According to r2SCAN, MgBe2Ga2N4 (space group P-3m1) has a magnetic moment of 0.00 μB/atom. At the r2SCAN+rVV10 level, Cs5AgI4 (space group P4/m) shows a magnetic moment of 0.00 μB/atom. At the r2SCAN+rVV10 level, Cs2NaInBi2 (space group Ibam) shows a magnetic moment of 0.00 μB/atom. At the r2SCAN level, LiMg4CoF12 (space group P21/m) shows a magnetic moment of 0.00 μB/atom. At the r2SCAN level, Sc(SH)S (space group P3m1) shows a magnetic moment of 0.00 μB/atom. According to r2SCAN+rVV10, ordered GaAs0.5P0.5 (space group Pmc21) has a magnetic moment of 0.00 μB/atom. According to r2SCAN, LiPd2Al (space group I4/mmm) has a magnetic moment of 0.00 μB/atom. At the r2SCAN level, Ta5CN4 (space group Amm2) shows a magnetic moment of 0.03 μB/atom. According to r2SCAN, Rb17Sc3In16Hf2O40 (space group Pm) has a magnetic moment of 0.00 μB/atom. According to r2SCAN, Mo4Cr4Tc4Si23 (space group P1) has a magnetic moment of 0.00 μB/atom. At the r2SCAN+rVV10 level, AgTa3V2O13 (space group P1) shows a magnetic moment of 0.00 μB/atom. At the r2SCAN+rVV10 level, Mn3In2Cl8 (space group P63/mmc) shows a magnetic moment of 0.00 μB/atom. At the PBE0 level, K3Ta(O2)4 (space group I-42m) shows a magnetic moment of 0.00 μB/atom. At the r2SCAN level, CaAlGeN3 (space group P21) shows a magnetic moment of 0.00 μB/atom. According to r2SCAN, ZnTeO4 (space group P4/m) has a magnetic moment of 0.00 μB/atom. At the r2SCAN level, GaBF4 (space group Pnma) shows a magnetic moment of 0.00 μB/atom. At the r2SCAN level, Mo4Si7 (space group P-4c2) shows a magnetic moment of 0.00 μB/atom. According to r2SCAN+rVV10, PbTiO4 (space group Pca21) has a magnetic moment of 0.00 μB/atom. According to r2SCANh, Ca24HgSn3O32 (space group Pm-3m) (remark: the magnetic order is undecided) has a magnetic moment of 0.03 μB/atom. At the r2SCAN level, Fe5Al4 (space group I4/mmm) shows a magnetic moment of 1.38 μB/atom. According to r2SCAN, Li4Mg5Ta2O12 (space group F222) has a magnetic moment of 0.00 μB/atom. At the r2SCAN level, Zn16Ge16AsN31 (space group P1) shows a magnetic moment of 0.00 μB/atom. According to r2SCANh, CaUZr22O24N16 (space group Pmm2) has a magnetic moment of 0.00 μB/atom. At the r2SCAN level, CaLaSc3RuSn2 (space group P4/mmm) shows a magnetic moment of 0.00 μB/atom. At the r2SCAN level, Ta3PtGe2C (space group Fd-3m) shows a magnetic moment of 0.00 μB/atom. At the r2SCAN level, BaSr2(AsO4)2 (space group R-3m) shows a magnetic moment of 0.00 μB/atom. At the r2SCAN level, CoOs2Au2Al4 (space group Cmcm) shows a magnetic moment of 0.00 μB/atom. At the HSE06+D3 level, YInSe2 (space group R-3m) shows a magnetic moment of 0.00 μB/atom. According to r2SCAN, Ta3W4C2 (space group I4/mmm) has a magnetic moment of 0.00 μB/atom. At the r2SCAN+rVV10 level, Ba3GeO (space group Imma) shows a magnetic moment of 0.00 μB/atom. At the r2SCAN+rVV10 level, Cs2In2SiSe6 (space group I4/mcm) shows a magnetic moment of 0.00 μB/atom. According to r2SCAN, AuW2N3 (space group P-6m2) has a magnetic moment of 0.00 μB/atom.